Crystal	Symmetry	System	Theory	Remark	Result
PtTe$_3$	No. 123	-	r²SCAN	doubtful	avg. Fermi velocity v$_F$ 9.841 10⁵ m/s
FePdPt2	P4/mmm	+0.75% uniaxial strain along [110]	r²SCAN	doubtful	avg. Fermi velocity v$_F$ 3.930 10⁵ m/s; spin polarisation of the electronic states near the Fermi level -43.56 %
TiGe	No. 63	-	HSE	doubtful	avg. Fermi velocity v$_F$ 3.280 10⁵ m/s
ZrZnSb$_2$	No. 38	-	SCAN	doubtful	avg. Fermi velocity v$_F$ 5.591 10⁵ m/s